DFT results

titanium monosilicide (space group No. 62), interstitial Zn | RPBE on r2SCAN geometries (remark: not checked against measurements) | solution energy of Zn relative to bulk Zn: 3.71 eV
interstitially incorporated Mo in amorphous La2Si2O7, in charge state +2, EF = (E_VBM + E_CBM)/2, averaged over the most favourable site per cell | r2SCAN+rVV10 on r2SCAN geometries (remark: not checked against measurements; a learned potential made the glass) | solution energy relative to bulk Mo: 1.34 eV | formation energy with μ_Mo set to the energy of an isolated Mo atom: -4.64 eV
Ta4N5 (space group No. 87), interstitial Os | PBEsol on r2SCAN geometries (remark: not checked against measurements) | solution energy of Os relative to bulk Os: 4.50 eV
Ta2N (space group P-31m), interstitial S, most stable site, S taken from H2S with release of H2 | r2SCAN+rVV10 on rescaled r2SCAN geometries (remark: not checked against measurements; the lowest interstitial has a host atom off its site, which may take a high barrier to reach; in the undisturbed crystal it would dissolve less, bind to vacancies more strongly and perhaps move faster) | heat of solution without zero-point correction: 2.79 eV | solution energy including r2SCAN zero-point energy: 2.73 eV
MoP (space group P-6m2), F trapped at a vacancy of P, F next to 6 Mo and 1 P, including the vacancy's formation, F taken from F2 gas, removed P referred to the pure element | RPBE on rescaled r2SCAN geometries (remark: not checked against measurements) | heat of solution without zero-point correction: 1.28 eV | solution energy including r2SCAN zero-point energy: 1.29 eV
palladium silicide (space group No. 189), interstitial Ru | optB86b-vdW on r2SCAN geometries (remark: not checked against measurements; it pushes an atom of Pd off its site) | solution energy of Ru relative to bulk Ru: 1.12 eV
TiSi2 (space group Cmcm), La on Si's site, the lowest of the inequivalent sites, rich limits set by the pure elements or spontaneous vacancies, ignoring other compounds | r2SCAN meta-GGA (remark: not checked against measurements) | La impurity formation energy in the Ti-rich limit, referenced to bulk La: 3.30 eV | La impurity formation energy in the Si-rich limit, referenced to bulk La: 4.00 eV
niobium disilicide (space group No. 180), interstitial Mn | RPBE on r2SCAN geometries (remark: not checked against measurements) | solution energy of Mn relative to bulk Mn: 1.84 eV
purple plague (space group No. 225), Ca dopant on an Al site | RPBE on r2SCAN geometries (remark: not checked against measurements; may not be converged with the cell's size) | solution energy of Ca relative to bulk Ca and bulk Al: 0.71 eV
platinum dialuminide (space group No. 225), Re dopant on a Pt site, chemical potentials bounded by the elemental phases or spontaneous vacancy formation, competing compounds not considered | optB86b-vdW on r2SCAN geometries (remark: not checked against measurements) | Re impurity formation energy in the Pt-rich limit, referenced to bulk Re: 3.41 eV | Re impurity formation energy in the Al-rich limit, referenced to bulk Re: 0.76 eV
an extra Au atom in hydrogenated amorphous silicon carbonitride (SiCN:H) with 39% H, charge -1, Fermi level at mid-gap, mean over cells' lowest sites | PBEsol on r2SCAN geometries (remark: not checked against measurements; the glass is a bond-switching model) | solution energy relative to bulk Au: 1.22 eV | formation energy with μ_Au set to the energy of an isolated Au atom: -2.51 eV
dititanium nitride (space group No. 136), Zn dopant on a Ti site, chemical potentials bounded by the elemental phases or spontaneous vacancy formation, competing compounds not considered | optB86b-vdW on r2SCAN geometries (remark: not checked against measurements) | Zn impurity formation energy in the Ti-rich limit, referenced to bulk Zn: 3.17 eV | Zn impurity formation energy in the N-rich limit, referenced to bulk Zn: 0.99 eV
niobium nitride (space group No. 187), interstitial C, lowest-energy site, kick-out configuration with C on the N site, C coordinated by 1 N, host N displaced from lattice sites, C from CH4 releasing H2 | RPBE on rescaled r2SCAN geometries (remark: not checked against measurements) | heat of solution without zero-point correction: 6.24 eV | solution energy including r2SCAN zero-point energy: 5.74 eV
tungsten disilicide (space group No. 139), Sc dopant on a W site, chemical potentials bounded by the elemental phases or spontaneous vacancy formation, competing compounds not considered | RPBE on r2SCAN geometries (remark: not checked against measurements; may not be converged with the cell's size) | Sc impurity formation energy in the W-rich limit, referenced to bulk Sc: 0.84 eV | Sc impurity formation energy in the Si-rich limit, referenced to bulk Sc: -0.07 eV
TaN (space group P-62m), Pt on Ta's site, the lowest of the inequivalent sites, rich limits set by the pure elements or spontaneous vacancies, ignoring other compounds | optB86b-vdW on r2SCAN geometries (remark: not checked against measurements; may not be converged with the cell's size) | Pt impurity formation energy in the Ta-rich limit, referenced to bulk Pt: 4.04 eV | Pt impurity formation energy in the N-rich limit, referenced to bulk Pt: 1.36 eV
tantalum disilicide (space group No. 180), K dopant on a Ta site | optB86b-vdW on r2SCAN geometries (remark: not checked against measurements) | solution energy of K relative to bulk K and bulk Ta: 6.26 eV
rhodium silicide (space group No. 62), Pd dopant on a Rh site | PBEsol on r2SCAN geometries (remark: not checked against measurements) | solution energy of Pd relative to bulk Pd and bulk Rh: 0.45 eV
molybdenum monocarbide (space group No. 187), interstitial Os | optB86b-vdW on r2SCAN geometries (remark: not checked against measurements; it pushes an atom of Mo off its site) | solution energy of Os relative to bulk Os: 9.53 eV
iridium oxide (space group No. 136), V_O–Ar complex, Ar with 3 Ir and 6 O neighbors, including vacancy formation, chemical potentials from gaseous Ar and pure O | r2SCAN meta-GGA (remark: not checked against measurements) | heat of solution without zero-point correction: 8.45 eV | solution energy E_sol including zero-point energy: 8.51 eV
palladium (space group No. 225), Ar bound to a monovacancy, 12 Pd neighboring Ar, counting the cost of forming the vacancy, relative to gas-phase Ar | r2SCAN+rVV10 on rescaled r2SCAN geometries (remark: not checked against measurements; run without spin, though r2SCAN would give the crystal moments) | heat of solution without zero-point correction: 4.55 eV | solution energy including r2SCAN zero-point energy: 4.58 eV
Ta2AlC (space group No. 194), Ti dopant on a Ta site | PBEsol on r2SCAN geometries (remark: not checked against measurements) | solution energy of Ti relative to bulk Ti and bulk Ta: -0.67 eV
ruthenium monosilicide (space group No. 221), Al dopant on a Si site, chemical potentials bounded by the elemental phases or spontaneous vacancy formation, competing compounds not considered | PBEsol on r2SCAN geometries (remark: not checked against measurements) | Al impurity formation energy in the Ru-rich limit, referenced to bulk Al: -1.39 eV | Al impurity formation energy in the Si-rich limit, referenced to bulk Al: -0.47 eV
dimolybdenum carbide (space group No. 60), Rh dopant on a C site, chemical potentials bounded by the elemental phases or spontaneous vacancy formation, competing compounds not considered | optB86b-vdW on r2SCAN geometries (remark: not checked against measurements) | Rh impurity formation energy in the Mo-rich limit, referenced to bulk Rh: 4.28 eV | Rh impurity formation energy in the C-rich limit, referenced to bulk Rh: 4.84 eV
nickel monosilicide (space group No. 62), interstitial Rh | RPBE on r2SCAN geometries (remark: not checked against measurements; it pushes an atom of Ni off its site) | solution energy of Rh relative to bulk Rh: 0.03 eV